At the r²SCAN+rVV10 level, a C2/m BiS2(10-1)/Pnnm In4Se3(010) stack shows a work of separation of 0.683 J/m², a shortest distance across of 2.54 Å and an interface dipole of 0.109 eV.
At the r²SCAN+rVV10 level, Ni(001)/La2O3(0001) (remark: this method failed a lab check: a work of adhesion's change between two substrates) shows a work of separation of 1.52 J/m², a work of adhesion (at most twice the metal's surface energy) of 1.52 J/m² and a contact angle of 119 degrees.
According to r²SCAN+rVV10, a P-6m2 MoP(10-10)/Im-3m Ta(110) stack has a work of separation of 4.84 J/m², a shortest distance across of 2.38 Å and a contact potential of 0.451 eV.
According to r²SCAN+rVV10, Pna21 ZnSiN2(010) on R-3c Cr2O3(01-12) has a work of separation of 3.41 J/m², a shortest distance across of 1.74 Å and an interface dipole of 0.606 eV.
At the r²SCAN+rVV10 level, an Im-3m Fe(110)/I4/mcm Co2B(110) stack, coincidence cell 4 shows a work of separation of 5.17 J/m², a shortest distance across of 2.32 Å and a contact potential of 0.137 eV.
At the r²SCAN+rVV10 level, a Fm-3m Na2Se(111)/Pa-3 RuS2(100) stack shows a work of separation of 0.430 J/m², a shortest distance across of 2.64 Å and an interface dipole of -1.26 eV.
According to r²SCAN+rVV10, F-43m BeSe(110) on P4/nmm SnO(001), fit 2 has a work of separation of 0.359 J/m², a shortest distance across of 2.56 Å and an interface dipole of 0.938 eV.
According to r²SCAN+rVV10, an Im-3m Na(110)/Pmmn Cu3Sn(001) stack, coincidence cell 3 has a work of separation of 1.20 J/m², a shortest distance across of 2.70 Å and a contact potential of -1.73 eV.
At the r²SCAN+rVV10 level, a P-3m1 MgO2H2(0001)/Fm-3m SrF2(111) stack shows a work of separation of 0.383 J/m², a shortest distance across of 1.68 Å and an interface dipole of -0.661 eV.
According to r²SCAN+rVV10, an Im-3m Na(100)/Pnma PtGe(001) stack, coincidence cell 3 has a work of separation of 1.52 J/m², a shortest distance across of 2.88 Å and a contact potential of -2.09 eV.
At the r²SCAN+rVV10 level, a P4/nmm Ba2OTe(001)/P-3m1 SrZn2P2(0001) stack shows a work of separation of 0.563 J/m², a shortest distance across of 2.81 Å and an interface dipole of -1.45 eV.
According to r²SCAN+rVV10, P3121 AlPO4(0001) on R-3c Al2O3(0001) has a work of separation of 3.05 J/m², a shortest distance across of 1.72 Å and an interface dipole of 2.19 eV.
According to r²SCAN+rVV10, a P21/m ZrSe3(001)/I-42d CuGaS2(110) stack has a work of separation of 0.346 J/m², a shortest distance across of 2.81 Å and an interface dipole of -0.349 eV.
According to r²SCAN+rVV10, Fm-3m Cu(111) on P63/mmc GaSe(0001), fit 2 (remark: this method failed a lab check: work of separation) has a work of separation of 0.608 J/m².
At the r²SCAN+rVV10 level, a Pm-3m LaCd(100)/Cmcm BaZnOS(010) stack (remark: this method failed a lab check: work of separation) shows a work of separation of 0.977 J/m².
According to r²SCAN+rVV10, F-43m BeTe(100) on P42/nmc ZrO2(001) has a work of separation of 0.982 J/m², a shortest distance across of 1.52 Å and an interface dipole of 0.881 eV.